{"compound": "pristine (110) surface of rutile SnO2", "system": "ordered monolayer of the carboxylic acid C12H22O2 (R-COOH → RCOO* + H*, R = undec-10-enyl, H* on a surface anion)", "method": "optB88-vdW on rev-vdW-DF2 geometries", "remark": "not checked against measurements; sensitive to the slab's thickness; a small difference, which magnifies errors", "grafting energy per additional molecule between grafting densities of 2.33 and 3.11 nm⁻² (negative = favourable) [eV]": -3.0}
{"compound": "pristine (110) surface of rutile TiO2", "system": "ordered monolayer of the phosphonic acid C11H23O3P (R-PO(OH)2 → RPO3H* + H*, R = undec-10-enyl, H* on a surface anion)", "method": "rev-vdW-DF2", "remark": "not checked against measurements; sensitive to the slab's thickness; a small difference, which magnifies errors; at one density or more, not every molecule is bonded to the surface; at one density or more, protons moved, so the layer isn't quite the equation's product", "grafting energy per additional molecule between grafting densities of 3.49 and 5.23 nm⁻² (negative = favourable) [eV]": -1.7}
{"compound": "clean Ru(10-10) single-crystal surface", "system": "ordered monolayer of the thiol C8H18S (R-SH → RS* + ½ H2, R = octyl)", "method": "rev-vdW-DF2", "remark": "not checked against measurements; a small difference, which magnifies errors", "grafting energy per additional molecule between grafting densities of 3.49 and 4.36 nm⁻² (negative = favourable) [eV]": -3.0}